Computed values

1. single-layer NbOI2-type NbOClI with Cl up and I down, relaxed from a polar start: r²SCAN (remark: not checked against measurements) effective charge of a metal atom over its polar displacement 9.6 e